Computed values

Mg2AlIn3Te8 [C2] by WC -> calculated band gap 0.68 eV
AgZn4 [C2/m] by vdW-DF3-opt2 -> calculated band gap 0.00 eV
HfAuAg [P4/mmm], (110) surface plane, 7.5 Å thick film by r²SCAN -> calculated band gap 0.00 eV
CsAuSe₃ [C2/c], (001) surface plane, 7.1 Å thick film by HISS+SOC -> calculated band gap 2.73 eV